Computed values

HSE06 ΔSCF on r2SCAN+rVV10 geometries predicts that a surface Al atom (bonded to 3 O, and to Cl of the adsorbate; 0.4 Å above the adsorbate-free surface's top heavy atom; one of 2 alike) beside the adsorbed product of the step HfCl4 → HfCl3* + Cl* on bare α-Al2O3(0001) (coverage 0.73 per nm²) (remark: its lab check passed, but had no case like this; the product may have lower forms) has a core-level Al 2p3/2 binding-energy shift (relative to the substrate's own line) of 0.08 eV.